{"formula": "AlFeO6Sr2", "sg": "Fm-3m, no. 225", "xc": "PET-OMat-S (machine-learned potential)", "remark": "not the ground state; doubtful: the cell and its end members may not have kept one structure", "energy of mixing from SrFeO3 and SrAlO3 in the Pm-3m structure [meV/atom]": 29.06}